DFT results

SrNi2F6 (P-31m) by r²SCAN+rVV10 → magnetic moment 0.44 Bohr magnetons per atom
MnPt2Cu6(100) surface (C2/m), 10.5 Å thick film by PBEsol (remark: not the ground state) → magnetic moment 0.43 Bohr magnetons per atom
NiAu2, film, in (001) orientation,, thickness ~13 Å, Ag replacing the outermost Au atoms by r²SCAN → magnetic moment 0.19 Bohr magnetons per atom
LaCr2P2(101) surface (I4/mmm), 3.6 Å thick film by PBEsol → magnetic moment 0.08 Bohr magnetons per atom